Calculated properties

| formula | space group | system | functional | remark | DOS near E_F (about ±0.4 eV) [states/eV per atom] |
|---|---|---|---|---|---|
| Ca2RhPdSn4 | Amm2, no. 38 | neutral antisite Ca on the Rh sublattice, 32 atoms per supercell | MS-PBEl | - | 0.399 |
| BaNbP2O8 | C2/m, no. 12 | O-site S (site 2 of 3), sublattice concentration 1/24 | DFT-r2SCAN | doubtful: the average over energy may be far from the value at the Fermi level itself, and can even change the other way | 0.452 |
| Zr5AlSb3 | P6_3/mcm, no. 193 | neutral antisite Zr on the Al sublattice, 36 atoms per supercell | HSEsol | - | 0.439 |
| barium disilicide | P6/mmm, no. 191 | Si-site W, sublattice concentration 1/24 | WC | - | 0.498 |
| delta′-dititanium nitride | - | N-site Se, sublattice concentration 1/10 | DFT-PBEsol | - | 0.531 |
| LaZnHfAs3 | P2_1/m, no. 11 | - | r2SCAN+rVV10 | - | 0.114 |
| D019 Ti3Sn | - | Sn-site Bi, sublattice concentration 1/6 | HSEsol | - | 0.806 |
| Ni3Bi2Se2 | I2_13, no. 199 | - | SCAN | - | 0.318 |
| Au2Ag5Al | Pbam, no. 55 | neutral antisite Ag on the Al sublattice, 32 atoms per supercell | r2SCAN+D3(BJ) | - | 0.252 |
| TaNb4W5 | P4/mmm, no. 123 | neutral W monovacancy (site 2 of 3), 40 atoms per supercell | DFT-r2SCAN | - | 0.752 |
| Hf3Ti4C2N5 | R3m | O substituting for N (site 2 of 5), 20% O | DFT-r2SCAN | doubtful: the average over energy may be far from the value at the Fermi level itself, and can even change the other way | 0.353 |
| La2Pt4CuSi3 | C222, no. 21 | Si-site In (5-fold site), sublattice concentration 1/9 | rev-vdW-DF2 | - | 0.497 |
| SrIr2Si2 | I4/mmm, no. 139 | neutral Si monovacancy, 45 atoms per supercell | r2SCAN+SOC | - | 0.316 |
| rhombohedral B13C2 | - | B-site In (next to 2 C), sublattice concentration 1/26 | PBEsol+D3 | - | 0.124 |
| Rh3In | I4/mmm, no. 139 | In-site Zn, sublattice concentration 1/8 | DFT-r2SCAN | - | 0.940 |
| BaAu2AlSn | P4/nmm, no. 129 | neutral Sn monovacancy, 30 atoms per supercell | DFT-HSE06 | - | 0.395 |
| AgCu19 | P-1, no. 2 | neutral Cu monovacancy (site 3 of 10), 40 atoms per supercell | DFT-PBEsol | - | 0.299 |
| Cu3Au-type TiPt3 | - | - | optB88-vdW | - | 0.806 |
| IrGe4 | P3_121, no. 152 | Ir-site Lu, sublattice concentration 1/6 | DFT-PBEsol | - | 0.306 |
| MgSc4Ag2Zn | R-3m, no. 166 | - | BLYP | - | 1.134 |
| TaNi5 | P2/m, no. 10 | - | AM05 | - | 0.896 |
| SrRhCoSi2 | I-4m2, no. 119 | neutral Co monovacancy, 25 atoms per supercell | DFT-HSE06 | - | 0.267 |
| La5Sn3O | P6_3/mcm, no. 193 | O-site C, sublattice concentration 1/4 | DFT-PBEsol | - | 0.753 |
| NiCu7Zn4 | P-1, no. 2 | neutral Cu monovacancy (next to 6 Cu and 6 Zn), 24 atoms per supercell | r2SCAN+rVV10 | - | 0.326 |